{"compound": "BaBi2O4", "space_group": "Fd-3m, no. 227", "method": "DFT-r2SCAN", "atomic volume [Å³/atom]": 19.6}